{"formula": "SbSiTe3", "sg": "R-3, #148", "xc": "r2SCAN, averaged at 300 K", "average effective mass of holes [m_0]": 0.44}
{"formula": "dolomite-type barium titanium borate", "xc": "r2SCAN, averaged at 300 K", "average effective mass of holes [m_0]": 2.43}
{"formula": "ZnAlBO4", "sg": "I-4, #82", "xc": "a calculation of effective masses (r2SCAN on HSE06's structure, without spin-orbit coupling)", "average effective mass of holes [m_0]": 9.14, "electron effective mass for density of states calculations [m_0]": 0.45, "minimum directional electron effective mass [m_0]": 0.45, "largest principal value of the conduction-band effective mass tensor [m_0]": 0.47, "interband spacing to the next-higher band at the electron band edge [eV]": 3.64, "hole density-of-states effective mass [m_0]": 26.95}
{"formula": "silver selenite", "sg": "P31m, #157", "xc": "r2SCAN+rVV10, averaged at 300 K", "average effective mass of holes [m_0]": 1.36}
{"formula": "lithium gallate", "sg": "I4_1/amd, #141", "xc": "r2SCAN, averaged at 300 K", "average effective mass of holes [m_0]": 1.74}
{"formula": "LuHgSeI", "sg": "Cmcm, #63", "xc": "r2SCAN+D4, averaged at 300 K", "average effective mass of holes [m_0]": 0.60}
{"formula": "marcasite-type FeP2", "sg": "Pnnm", "xc": "r2SCAN, averaged at 300 K", "average effective mass of holes [m_0]": 2.187}
{"formula": "CdSb2Br2", "sg": "P-3m1, #164", "xc": "r2SCAN+D4, averaged at 300 K", "average effective mass of holes [m_0]": 0.38}
{"formula": "Zr2N2ICl", "sg": "P2/m", "xc": "r2SCAN+rVV10, averaged at 300 K", "average effective mass of holes [m_0]": 1.64}
{"formula": "Tl2CdGeTe4", "sg": "I-42m", "xc": "r2SCAN+rVV10, averaged at 300 K", "average effective mass of holes [m_0]": 0.45}
{"formula": "YSeI", "sg": "Pmmn, #59", "xc": "a calculation of effective masses (r2SCAN on HSE06+D3's structure, without spin-orbit coupling)", "average effective mass of holes [m_0]": 0.87, "electron effective mass for density of states calculations [m_0]": 1.96, "minimum directional electron effective mass [m_0]": 0.72, "largest principal value of the conduction-band effective mass tensor [m_0]": 1.39, "interband spacing to the next-higher band at the electron band edge [eV]": 0.08, "hole density-of-states effective mass [m_0]": 1.38}
{"formula": "NaPbLaSe3", "sg": "Cmcm, #63", "xc": "a calculation of effective masses (r2SCAN on HSE06's structure, without spin-orbit coupling)", "average effective mass of holes [m_0]": 0.24, "electron effective mass for density of states calculations [m_0]": 1.20, "minimum directional electron effective mass [m_0]": 0.14, "interband spacing to the next-higher band at the electron band edge [eV]": 0.00, "hole density-of-states effective mass [m_0]": 1.22, "effective hole mass m_h* along the direction of smallest mass [m_0]": 0.16}
{"formula": "KLaCd2O4", "sg": "P-3m1, #164", "xc": "r2SCAN, averaged at 300 K", "average effective mass of holes [m_0]": 1.87}
{"formula": "SrGa2Ge2O8", "sg": "P2_1/c, #14", "xc": "r2SCAN, averaged at 300 K", "average effective mass of holes [m_0]": 9.64}
{"formula": "Ca2Ga2O2Se3", "sg": "P-3m1, #164", "xc": "r2SCAN+rVV10, averaged at 300 K", "average effective mass of holes [m_0]": 1.22}
{"formula": "Bi2Al4O9", "sg": "Pbam, #55", "xc": "r2SCAN, averaged at 300 K", "average effective mass of holes [m_0]": 1.93}
{"formula": "BaCuSbSe3", "sg": "Cmcm, #63", "xc": "a calculation of effective masses (r2SCAN on HSE06's structure, without spin-orbit coupling)", "average effective mass of holes [m_0]": 0.30, "electron effective mass for density of states calculations [m_0]": 1.28, "minimum directional electron effective mass [m_0]": 0.11, "largest principal value of the conduction-band effective mass tensor [m_0]": 3.75, "interband spacing to the next-higher band at the electron band edge [eV]": 0.07, "hole density-of-states effective mass [m_0]": 0.48}
{"formula": "AgZn2InTe4", "sg": "Pmn21", "xc": "r2SCAN+rVV10, averaged at 300 K", "average effective mass of holes [m_0]": 0.69}
{"formula": "TlCuO", "sg": "Cmcm, #63", "xc": "a calculation of effective masses (r2SCAN on HSE06's structure, without spin-orbit coupling)", "average effective mass of holes [m_0]": 1.566, "electron effective mass for density of states calculations [m_0]": 0.437, "minimum directional electron effective mass [m_0]": 0.145, "largest principal value of the conduction-band effective mass tensor [m_0]": 0.753, "interband spacing to the next-higher band at the electron band edge [eV]": 2.04, "hole density-of-states effective mass [m_0]": 4.92}
{"formula": "Cd2AsI", "sg": "I-42d, #122", "xc": "r2SCAN+rVV10, averaged at 300 K", "average effective mass of holes [m_0]": 0.70}
{"formula": "CdInGaS4", "sg": "R3m, #160", "xc": "a calculation of effective masses (r2SCAN on HSE06+D3's structure, without spin-orbit coupling)", "average effective mass of holes [m_0]": 1.90, "electron effective mass for density of states calculations [m_0]": 0.20, "minimum directional electron effective mass [m_0]": 0.18, "largest principal value of the conduction-band effective mass tensor [m_0]": 0.29, "interband spacing to the next-higher band at the electron band edge [eV]": 1.00, "hole density-of-states effective mass [m_0]": 9.29}
{"formula": "SrGa2P2", "sg": "P63/mmc", "xc": "r2SCAN, averaged at 300 K", "average effective mass of holes [m_0]": 0.18}
{"formula": "B1 calcium telluride", "xc": "r2SCAN, averaged at 300 K", "average effective mass of holes [m_0]": 0.611}
{"formula": "strontium tellurate", "sg": "P2/c, #13", "xc": "a calculation of effective masses (r2SCAN on HSE06's structure, without spin-orbit coupling)", "average effective mass of holes [m_0]": 3.05, "electron effective mass for density of states calculations [m_0]": 0.55, "minimum directional electron effective mass [m_0]": 0.50, "largest principal value of the conduction-band effective mass tensor [m_0]": 0.64, "interband spacing to the next-higher band at the electron band edge [eV]": 2.12, "hole density-of-states effective mass [m_0]": 3.85}
{"formula": "TlF", "sg": "P4/nmm", "xc": "r2SCAN+rVV10, averaged at 300 K", "average effective mass of holes [m_0]": 2.05}
{"formula": "LiGa2SbO6", "sg": "R3", "xc": "PBE, averaged at 300 K", "average effective mass of holes [m_0]": 2.99}
{"formula": "La2Cd3Sn3O12", "sg": "P-1, #2", "xc": "r2SCAN, averaged at 300 K", "average effective mass of holes [m_0]": 1.55}
{"formula": "Na3SbS3", "sg": "P213", "xc": "r2SCAN, averaged at 300 K", "average effective mass of holes [m_0]": 6.45}
{"formula": "RhPoBr", "sg": "C2/m, #12", "xc": "r2SCAN+rVV10, averaged at 300 K", "average effective mass of holes [m_0]": 0.99}
{"formula": "AsSeI", "sg": "P2_1/c, #14", "xc": "r2SCAN+rVV10, averaged at 300 K", "average effective mass of holes [m_0]": 2.11}
{"formula": "cubic pyrochlore scandium pyrogermanate", "xc": "r2SCAN, averaged at 300 K", "average effective mass of holes [m_0]": 2.32}
{"formula": "Cs2AgAuCl6", "sg": "I4/mmm", "xc": "r2SCAN+rVV10, averaged at 300 K", "average effective mass of holes [m_0]": 0.49}